{"formula": "IrHf3", "sg": "I-42m", "xc": "a learned potential, harmonic, on a structure that the potential relaxed and DFT didn't", "lowest Γ-point optical phonon frequency from a machine-learned potential (negative if imaginary) [cm^-1]": 47, "ω_max(Γ) (MLIP, no LO-TO splitting) [cm^-1]": 153, "phonon ω_min over cell-doubling q (ML potential, < 0 if imaginary) [cm^-1]": 12, "largest imaginary phonon frequency from a machine-learning potential (given as negative, 0 if none) [cm^-1]": 0, "highest phonon wavenumber calculated with a machine-learning force field [cm^-1]": 159, "average phonon frequency from a machine-learning interatomic potential [cm^-1]": 105}
{"formula": "warwickite-type MgGaO4B", "xc": "r²SCAN", "formation energy from the elements [eV per atom]": -2.6}
{"formula": "Re2MoTa", "sg": "Fm-3m", "xc": "LDA", "TDDFT absorption depth at 30.4 nm [nm]": 8.3, "TDDFT absorption depth at 58.4 nm [nm]": 5.3, "30.4 nm reflectivity calculated with time-dependent DFT [%]": 2.06, "58.4 nm reflectivity calculated with time-dependent DFT [%]": 44.3}
{"formula": "Bi2Ca4Te3Br2", "sg": "R-3m", "xc": "optB86b-vdW", "mass density [g/cm3]": 5.07, "energy above the convex hull of competing phases [meV/atom]": 36}
{"formula": "Ir2TiLi", "sg": "P4/mmm", "case": "element: Ir", "xc": "r²SCAN, with a core hole", "mean Ir 4f7/2 core-level binding energy from core-hole calculations [eV]": 59.83, "ΔE_B of Ir 4f7/2 (max − min over sites) [eV]": 0.00}
{"formula": "BiSrCs", "sg": "P4/nmm", "xc": "HSE06", "theoretical bandgap energy [eV]": 1.4}
{"formula": "monoclinic ScOF", "sg": "P21/c", "xc": "HSE06, on the structure from r²SCAN", "ε_∞ (HSE06)": 3.26}
{"formula": "Sn2SrAs2", "sg": "R-3m", "xc": "r²SCAN", "maximum phonon frequency ω_max at the Gamma point (no NAC) [cm^-1]": 194, "wavenumber of the softest optical phonon [cm^-1]": 60, "vibrational frequency of strontium moving in phase with its own copies [cm^-1]": 103}